Computed values

r2SCAN on HSE06 geometries run on wurtzite gallium(III) nitride in P6₃mc, hexagonal, As_N-Be_Ga associate, charge 0, spin 1/2, about Cs symmetry, nucleus: N with 1 Be at 1.73 Å and 3 Ga at 1.95 to 1.97 Å, 2.99 Å from the atom with the most spin, mean of 2 alike (remark: in a test radical the isotropic part was over 25% off the all-electron value) finished: isotropic ¹⁴N hyperfine coupling a = 13.9 MHz, axial ¹⁴N hyperfine coupling b (A∥ = a + 2b) = 3.91 MHz
r2SCAN+rVV10//rev-vdW-DF2 run on the reaction AlH3(N(CH3)3)* → AlH2(N(CH3)3)* + H* on Ru(0001) precovered with 3.1 Me-amd per nm², 1.59 nm² cell, Me-amd: N,N'-dimethylacetamidinate (remark: the same calculation in rev-vdW-DF2 missed its lab check on clean surfaces' barriers) finished: activation barrier from the adsorbed reactant = 0.18 eV, energy of the transition state relative to the gas-phase reactant = -2.70 eV
r2SCAN+rVV10 on r2SCAN geometries run on one Ag interstitial in FSG (SiOF) with 7% F, charge 0, mean over cells (remark: not checked against measurements; the glass is a bond-switching model) finished: barrier to migrate 10 Å from its lowest site = 0.76 eV
PBEsol + Landauer transport run on Sn_Al at the (211) twin boundary in θ-CuAl₂, 2.71 solute atoms per nm² (remark: the same calculation in r2SCAN missed its lab check on pure metals' clean boundaries; may include another fault beside the boundary; may not be converged) finished: specific resistance added to the clean boundary's = 0.016 fΩ m², specific resistance = 0.883 fΩ m², mean electron reflection probability = 46.6 %, Landauer conductance per area = 0.5274 ×10¹⁵ S/m²
transition-state theory with Eckart tunneling on PW6B95-D3(BJ)//ωB97X-D3(BJ) run on formation of OsO₃(OH)I from OsO₄ and HI via gas-phase addition (remark: not checked against measurements; may be far slower at low pressure) finished: log10 of the rate constant in cm³ molecule⁻¹ s⁻¹ (100 °C, high-pressure limit) = -23.7, log10 of the rate constant in cm³ molecule⁻¹ s⁻¹ (200 °C, high-pressure limit) = -21.4, log10 of the rate constant in cm³ molecule⁻¹ s⁻¹ (300 °C, high-pressure limit) = -19.8, log10 of the rate constant in cm³ molecule⁻¹ s⁻¹ (400 °C, high-pressure limit) = -18.6
HSE06 on r2SCAN geometries run on amorphous In-Ga-Zn oxide (In:Ga:Zn = 1:3:6), Ga atom (bonded to 5 O; 2.12 Å from the defect) at an O vacancy (charge 0; the missing O was bonded to 1 Ga and 3 Zn; nearest metals Zn at 1.7 Å, Zn at 1.7 Å, Zn at 1.9 Å, Ga at 2.1 Å and Ga at 3.3 Å) (remark: such values missed their lab check; a learned potential made the glass) finished: quadrupole coupling C_Q of ⁷¹Ga = 17.9 MHz
DFT (r2SCAN) run on O vacancy near the interface of SiO₂ on polar GaN surfaces, 1.1 Å into the amorphous SiO2 from interface 2, the N face, (000-1), of GaN against SiO2, total charge 0, reaction: Si-Si + H2O → Si-OH + H-Si (remark: one path at one site in one model; an end point may not be fully relaxed; the path dips below its end; not checked against measurements) finished: energy of the final state relative to the neutral site alone and H2O in the gas = 0.06 eV
r2SCAN-D4/SMD//B3LYP-D4 with no outer waters run on aqueous conversion of [In(C2HO4)(H2O)5]²⁺ (octahedral, singlet, ligand bound by 1 carboxyl O, protonated at carboxyl O) to [In(C2HO4)(H2O)4]²⁺ (octahedral, singlet, ligand bound by 2 carboxyl O, protonated at carboxyl O), balanced by liquid water; ligand, in any protonation state: oxalate (remark: not checked against measurements) finished: standard Gibbs energy change at 25 °C = 3.4 kJ/mol
r2SCAN+rVV10 run on TiN(111) capped by a complete NH layer occupying the next N layer's sites, reaction N-H* + Ti(OiPr)4 → N-Ti(OiPr)3* + iPrOH (first ligand exchange), 0.93 nm² cell (remark: crowded by its periodic images) finished: zero-point correction to the activation barrier (from the adsorbed state) = -0.13 eV, zero-point correction to the transition-state energy (relative to the separated reactants) = -0.10 eV
DFT (r2SCAN) run on 4H-silicon carbide in P6₃mc, hexagonal, C_Si-Vac_Si associate, 4H polytype, charge -2, Cs symmetry, local vibrational mode: the 2nd highest of 4 found about its light atoms, mostly of atoms other than the defect's C, in a phonon gap (remark: its lab check passed, but had no case like this; the ground state's spin is unsure; further local modes may be missing) finished: isotope shift of the harmonic wavenumber (¹³C in place of ¹²C at the defect's C) = -0.9 cm-1
rev-vdW-DF2 run on adsorbed H atom on the Si-terminated (011) surface of IrSi (cell axes b < a < c) carrying 5.7 preadsorbed F per nm², 1.57 nm² cell (remark: the surface itself rearranges; an adsorbed state may be short-lived; the layer has a lower arrangement that the search missed) finished: net Bader charge on the adsorbate = -0.02 e, work function change on adsorption = -0.02 eV, highest harmonic wavenumber of the adsorbate = 2168 cm-1
RPBE on r2SCAN geometries run on dinickel silicide (Ni₂Si) in Pnma, orthorhombic, interstitial vanadium (remark: not checked against measurements; it pushes an atom of Ni off its site) finished: solution energy (against bulk V) = 3.07 eV
harmonic transition-state theory on rev-vdW-DF2 run on dissociation of adsorbed cyclo[CH₂CH₂CH₂CH₂CH₂CH] into adsorbed cyclo[CH₂CH₂CH₂CH₂CHCH] and adsorbed H on the Mo/Si-terminated tetragonal MoSi₂(110) slab (remark: this method missed its lab check on barriers; the barrier may be too low, as DFT didn't follow the whole path) finished: log10 of the forward rate constant in s⁻¹ (200 °C) = 6.8, log10 of the forward rate constant in s⁻¹ (300 °C) = 8.0, log10 of the forward rate constant in s⁻¹ (400 °C) = 8.8, log10 of the backward rate constant in s⁻¹ (300 °C, per site at unit coverages) = 5.4
r2SCAN+rVV10 run on Pca2₁ Hf₀.₅Zr₀.₅O₂ with 6.25% Gd on cation sites, compensated by vacancies on 1.56% of O sites, (001) film at +2% biaxial strain, one quasi-random Hf15Zr15Gd2O63 cell, uniform polarization reversal through the tetragonal structure (remark: the tetragonal structure is no minimum here, so the path may pass by others; 4f levels left out) finished: volume per cation site (at the transition state) = 35.04 Å³, theoretical band gap (at the transition state) = 4.16 eV
DFT (r2SCAN) run on zirconium monocarbide (ZrC) in Fm3̄m, cubic, vacancy-mediated Mn diffusion, on Zr's site, paired with a vacancy of Zr (remark: not checked against measurements; a lower path may be missing; activation energies built on it missed their lab check) finished: migration barrier (in all three dimensions) = 4.74 eV, top of the highest hop in which the guest moves (above the lowest guest-vacancy pair) = 4.46 eV
DD-PBE0 on HSE06 geometries run on o-hafnia in Pca2₁, orthorhombic, Ta_Hf-Hᵢ associate, charge -3, spin 1/2, about C1 symmetry, nucleus: Ta with 1 H at 1.79 Å and 6 O at 2.11 to 2.35 Å, part of the defect and with the most spin (remark: transition-metal guests' couplings missed their lab check; much of the isotropic part may be the PAW potential's error; the PAW potential made test molecules' isotropic parts too large; the electron may be partly the host's own; the orbital term is left out, and may be large; the isotropic part lacks core polarization) finished: isotropic ¹⁸¹Ta hyperfine coupling a = -363 MHz
HISS run on bixbyite indium(III) oxide, N_O center, net spin 0 μB at charge +5 and 1 μB at charge +4 (remark: it has rearranged away from the named sites; an unsure charge correction; the same atoms are lower as another defect; such values missed their lab check) finished: emission width at 0 K (electron capture at charge +5) = 0.56 eV
DFT (r2SCAN) run on wurtzite aluminum nitride, P_N center, charge +4 (remark: such values missed their lab check; metastable, as the same atoms form a lower defect; an unsure alignment) finished: initial-state N 1s binding-energy shift from the perfect crystal (one atom 3.5 Å from the defect's centre) = 1.86 eV, initial-state N 1s binding-energy shift from the perfect crystal (one atom 3.6 Å from the defect's centre) = 1.89 eV, initial-state N 1s binding-energy shift from the perfect crystal (one atom 4.6 Å from the defect's centre) = 2.69 eV
PBEsol ΔSCF on HSE06 geometries run on SiO2 on the polar faces of 4H-SiC, C atom (bonded to 3 Si at 1.77 to 1.78 Å; 2.1 Å from the defect's centre; 5.7 Å into the 4H-SiC from the interface at the C face (000-1) of 4H-SiC) (the higher in binding energy of 2 such) at a Si vacancy (charge -3; spin moment 1 μB; 6.4 Å into the 4H-SiC from the interface at the C face (000-1) of 4H-SiC) in a stack (remark: atoms' shifts narrowly missed their lab check; one small model of the interface) finished: initial-state part of the C 1s shift (relative to the same atom without the defect) = -2.43 eV, final-state (screening) part of the C 1s shift (relative to the same atom without the defect) = -0.40 eV
DD-PBE0 on HSE06 geometries run on monoclinic gallium(III) oxide, Li_Ga-Hᵢ associate, charge +1, spin 1, on the Ga site with 4 O at a mean 1.84 Å, about Cs symmetry, nucleus: Ga with 4 O at 1.83 to 1.86 Å, 3.26 Å from the atom with the most spin, mean of 2 alike (remark: the isotropic part lacks core polarization) finished: isotropic ⁶⁹Ga hyperfine coupling a = -9.47 MHz, axial ⁶⁹Ga hyperfine coupling b (A∥ = a + 2b) = 0.28 MHz
harmonic transition-state theory on rev-vdW-DF2 run on dissociation of adsorbed Ti(CH₃)Cl₃ into adsorbed Ti(CH₂)Cl₃ and H on the Si-terminated (111) surface of C54-phase TiSi₂ with 8.8 preadsorbed Si atoms per nm², 1.36 nm² cell (remark: this method missed its lab check on clean surfaces' barriers; only an estimate, as no saddle converged; may be too fast, as any rise to the separated fragments isn't counted) finished: log10 of the forward rate constant in s⁻¹ (200 °C) = 3.2, log10 of the forward rate constant in s⁻¹ (300 °C) = 4.7, log10 of the forward rate constant in s⁻¹ (400 °C) = 5.7, log10 of the reaction probability per collision from the gas (300 °C) = -8.1
r2SCAN+rVV10//rev-vdW-DF2 run on Mo((CH3)3CN)2Cl2 adsorbed on Mo(110) precovered with 9.1 O per nm², 1.75 nm² cell (remark: the same calculation in rev-vdW-DF2 missed its lab check on clean surfaces; an adsorbed state may be short-lived; it may split as it lands) finished: adsorption energy (negative if bound) = -4.68 eV, change in adsorption energy from the clean surface (positive if weaker) = 1.45 eV
HSEsol run on tetragonal rutile stannic oxide, Al_Sn-Sb_Sn associate, in its lowest form at each charge (remark: the supercell may bias an open shell's anisotropy; not checked against measurements) finished: slope of the formation energy with tensile biaxial strain in the (001) plane (charge +1, Fermi level at the valence band top) = 134 meV/%, slope of the formation energy with tensile strain under uniaxial stress along [100] (charge +1, Fermi level at the valence band top, minimum over orientations) = 24 meV/%, slope of the formation energy with tensile strain under uniaxial stress along [100] (charge +1, Fermi level at the valence band top, maximum over orientations) = 29 meV/%
DFT (r2SCAN) run on polar orthorhombic (Pca21) HfO2 with Gd on 12.5% of the cation sites and compensating vacancies on 3.12% of the O sites, (001) film at 0% biaxial strain, one quasi-random Hf28Gd4O62 cell, uniform polarization reversal with the polar and spacer layers swapping roles (remark: not checked against measurements) finished: switching barrier = 50.4 meV per formula unit, energy of the reversed state relative to the start, with the dopants left in place = 45.0 meV per formula unit, spontaneous polarization (half the charge switched along c) = 41.2 μC/cm²
hybrid DFT (HSE06) run on monoclinic ZrO2 in P21/c, Al on Zr's site next to Ge on Zr's site, charge 0, spin 1/2, about C1 symmetry, nucleus: Ge with 4 O at 1.80 to 1.83 Å, part of the defect, 2.7 Å from the atom with the most spin (remark: a lower, rearranged state exists) finished: quadrupole coupling eQVzz/h of ⁷³Ge = -45.9 MHz, field-gradient asymmetry η = 0.34, net spin on the atom (in its Voronoi cell) = -0.006 electrons, net s spin on the atom (in its PAW sphere) = -0.001 electrons, net p spin on the atom (in its PAW sphere) = -0.004 electrons, net d spin on the atom (in its PAW sphere) = -0.001 electrons
transition-state theory on HSE06-D3(BJ)//r2SCAN+rVV10 run on otherwise hydrogen-terminated diamond(110), reaction Cl* + H* → HCl(g) (recombinative desorption) at two bonded surface atoms (C-Cl and C-H), 1.07 nm² cell (remark: r2SCAN+rVV10 missed its lab check on barriers; a higher saddle may lie on the way; the products lie above the transition state; the saddle may be that of another motion) finished: log10 of the rate constant of crossing the barrier in s⁻¹ (700 °C) = 4.6, log10 of the rate constant of crossing the barrier in s⁻¹ (900 °C) = 6.7, log10 of the rate constant of crossing the barrier in s⁻¹ (1100 °C) = 8.2
r2SCAN + Landauer transport run on C at the Σ3 CSL twist boundary on the (110) plane of bcc W, interstitial, 2.35 solute atoms per nm² (remark: this method missed its lab check on pure metals' clean boundaries; the functionals differ widely on the added resistance; may not be converged) finished: specific resistance added to the clean boundary's = -0.14 fΩ m², specific resistance = 1.37 fΩ m², mean electron reflection probability = 52.3 %, Landauer conductance per area = 0.3828 ×10¹⁵ S/m²
DFT (r2SCAN) run on magnesium aluminum oxide (MgAl₂O₄) in Fd3̄m, cubic, spinel structure, in shear on (111) along [-1-12], other stresses relaxed (remark: this method missed its lab check; in r2SCAN an instability sets in before the peak) finished: ideal shear strength (first peak of the true stress) = 20.8 GPa, ratio of the ideal strength to the shear modulus = 0.266
DFT (r2SCAN) run on amorphous InZnO_x (In/Zn = 1/1), Zn atom (bonded to 4 O; 3.91 Å from the defect) at interstitial H (charge -1; as H on metal; nearest metals Zn at 1.6 Å, In at 2.0 Å, In at 2.7 Å, Zn at 2.7 Å and Zn at 2.8 Å) (remark: not checked against measurements; a learned potential made the glass; usually not the lowest form at this charge; includes a lasting rearrangement of the glass; without the cell's charged background, about 0.2 eV higher per unit of positive charge; with the core hole its sign may differ) finished: initial-state Zn 1s binding-energy shift (relative to its element's mean in the defect-free film) = 0.07 eV, initial-state Zn 1s binding-energy shift (relative to the same atom without the defect) = 0.12 eV
HSE06-D3(BJ) on r2SCAN+rVV10 geometries run on one Ar atom on free-standing monolayer 1H-WS2 with a vacancy of one W and three of its S neighbours (cut from the upper face), at the transition state for passing through (remark: the defect has reconstructed, with an atom moved to another site) finished: theoretical gap between the filled and empty levels at Γ (in a periodic sheet of 77 atoms) = 1.12 eV
DFT (PBEsol) run on polar o-Hf₀.₇₅Zr₀.₂₅O₂ with 3.12% of the cations replaced by Ge, stress-free, one quasi-random Hf23Zr8GeO64 cell, lowest unconstrained path found for polarization reversal in 32 formula units (remark: not checked against measurements) finished: switching barrier = 39.7 meV per formula unit
PBEsol on HSE06 geometries run on alpha-aluminum oxide in R3̄c, rhombohedral, Au_Al center, charge -1, spin 1/2, about C1 symmetry, nucleus: O with 3 Al at 1.78 to 1.90 Å and 1 Au at 2.42 Å, 2.42 Å from the atom with the most spin finished: isotropic ¹⁷O hyperfine coupling a = 4.33 MHz, axial ¹⁷O hyperfine coupling b (A∥ = a + 2b) = 0.29 MHz, quadrupole coupling eQVzz/h of ¹⁷O = 2.98 MHz, net spin on the atom (in its Voronoi cell) = -0.006 electrons